{"compound": "thermal ALD of Ru on the Ru(10-15) surface from bis(ethylcyclopentadienyl)ruthenium(II) and HCOOH", "system": "doses: 10 Pa for 2 s then 100 Pa for 10 s, with 5 s purges", "method": "a mean-field microkinetic model on RPBE//rev-vdW-DF2 (worse than guessing on published processes)", "remark": "this model missed its lab check; every site acts as a step edge in the model; the precursor already loosens a ligand as it lands; the model has no sink for the precursor's carbon, so any that stays limits growth; no sign that the precursor is stable", "T_max of the ALD window (temperature scan from 50 to 400 °C) [°C]": 400}
{"compound": "thermal ALD of rhodium on Rh(211) with Rh(CH2CHCH2)3 as the precursor, followed by O2 and then H2", "system": "doses: 10 Pa for 2 s then 100 Pa for 10 s then 100 Pa for 10 s, with 5 s purges", "method": "a mean-field microkinetic model on optB88-vdW//rev-vdW-DF2 (worse than guessing on published processes)", "remark": "this model missed its lab check; every site acts as a step edge in the model; the precursor already loosens a ligand as it lands; the model has no sink for the precursor's carbon, so any that stays limits growth; no sign that the precursor is stable; saturation is unsure, as dense layers rebuild the surface", "T_max of the ALD window (temperature scan from 50 to 400 °C) [°C]": 400}
{"compound": "thermal Ir ALD on Ir(111) with CpIr(butadiene) as the precursor and N2O as the co-reactant", "system": "doses: 10 Pa for 2 s then 100 Pa for 10 s, with 5 s purges", "method": "a mean-field microkinetic model on rev-vdW-DF2 (worse than guessing on published processes)", "remark": "this model missed its lab check; the model has no sink for the precursor's carbon, so any that stays limits growth; no sign that the precursor is stable; rests on which adsorbates are assumed to crowd each other; the precursor may go on decomposing, so the real window may end far lower; the film may be impure; near this end, the outcome rests on a by-product's vapour pressure, which is very unsure; near this end, etching may be this functional's error", "T_max of the ALD window (temperature scan from 50 to 400 °C) [°C]": 375}
{"compound": "Mo growth on the Mo(110) surface by thermal ALD with Mo(η6-toluene)2/N2O cycles", "system": "doses: 10 Pa for 2 s then 100 Pa for 10 s, with 5 s purges", "method": "a mean-field microkinetic model on rev-vdW-DF2 (worse than guessing on published processes)", "remark": "this model missed its lab check; depends on steps whose barriers are unknown; the model has no sink for the precursor's carbon, so any that stays limits growth; no sign that the precursor is stable; saturation is unsure, as dense layers rebuild the surface; rests on which adsorbates are assumed to crowd each other; the precursor may go on decomposing, so the real window may end far lower; the film may be impure", "T_max of the ALD window (temperature scan from 50 to 400 °C) [°C]": 400}